First-principles data

Within PBEsol on HSE06 geometries, a S–Mn defect pair (SN–MnGa) in gallium nitride (GaN) (charge 0, spin 5/2, about Cs symmetry, nucleus: Ga with 4 N at 1.91 to 1.97 Å, 3.3 Å from the atom with the most spin) (remark: the isotropic part lacks core polarization) is found to have a ⁶⁹Ga isotropic hyperfine coupling of 12.4 MHz and a ⁶⁹Ga anisotropic hyperfine parameter b (A∥ = a + 2b) of 0.88 MHz.
A Re atom occupying a Ga lattice site (ReGa) in β-Ga₂O₃ (charge +2, spin 1, on the Ga site with 6 O at a mean 2.00 Å, about C1 symmetry, nucleus: Ga with 4 O at 1.81 to 1.92 Å, 3.41 Å from the atom with the most spin) was studied in PBEsol on HSE06 geometries (remark: the isotropic part lacks core polarization), where its ⁶⁹Ga isotropic hyperfine coupling equals 43.2 MHz and its ⁶⁹Ga anisotropic hyperfine parameter b (A∥ = a + 2b) equals 2.48 MHz.